the gas-phase abstraction Rh(MeCp)(chd) + CH3 → Rh(cyclo[C(CH2)CHCHCHCH])(chd) + CH4, chd: 1,3-cyclohexadiene; ωB97X-D3(BJ); Hirshfeld charge on the Rh in the first product 0.33 e; C-H distance (new bond in the second product) 1.10 Å; C-H Mayer bond order (new bond in the second product) 1.00; Hirshfeld charge on the C in the second product -0.17 e
gas-phase abstraction Rh(MeCp)(chd) + F → Rh(cyclo[CH2CHCHCHCHCH])(MeCp) + HF, chd: 1,3-cyclohexadiene; ωB97X-D3(BJ); Hirshfeld charge on the Rh in the first product 0.30 e; F-H distance (new bond in the second product) 0.93 Å; F-H Mayer bond order (new bond in the second product) 0.97; Hirshfeld charge on the F in the second product -0.22 e